NTi2Zn MAX phase, Pb at the Ti position (Pb_Ti), 1 out of 16
functional: PBEsol
substitution energy: 3.41 eV

Co2Fe2Ni [#160], (11-20)-oriented surface, t_film = 6.2 Å
functional: HSE06
work function: 3.90 eV

Cd5STe4 [#8], neutral H interstitial (H_i), periodic cell with 30 atoms
functional: HSE06
calculated widest gap near the Fermi level: 1.361 eV
calculated gap between filled and empty levels: 0.000 eV

Hg3S4Zn [#215], Sb at the Zn position (Sb_Zn), 1 out of 4
functional: rVV10
remark: doubtful: it includes the strain energy of another functional's geometry
substitution energy: 2.10 eV

AuSn2Bi [R-3m], (11-20) surface, 4.2 Å film
functional: rMS-RPBEl
remark: doubtful: it includes the strain energy of another functional's geometry
surface energy: 0.35 J/m2

At6C3In4Lu2 [#12]
functional: SCAN+rVV10
density of states within about 0.4 eV of the Fermi level: 0.172 states/eV per atom

As3Ga8P5 [#160], neutral Ga-on-P antisite defect (Ga_P) (site 2 of 5), periodic cell with 48 atoms
functional: HSE06
remark: doubtful: the moment doesn't fit the electron count, so bands are partly filled on this k-mesh
calculated widest gap near the Fermi level: 0.952 eV
calculated gap between filled and empty levels: 0.000 eV
net spin moment of the cell: 1 μB
largest spin moment on one atom: 0.155 μB

W3Mo3Al2 [R32], (10-10) surface, 8.1 Å film
functional: PBEsol
surface energy: 3.23 J/m2

B20 NiSi, vanadium at the Ni position, 1 out of 16
functional: r²SCAN
density of states within about 0.4 eV of the Fermi level: 0.286 states/eV per atom

Br5SbSr4 [#12], (010)-oriented surface, t_film = 9.2 Å
functional: r²SCAN
ionization potential: 3.85 eV

Nb2Co3Ir3 [Fmmm]
functional: PET-OMat-S (machine-learned potential)
bulk modulus: 261 GPa

Al2Cu3Hf2Ni [#156]
functional: r²SCAN
lattice constant a: 4.153 Å
lattice constant c: 7.907 Å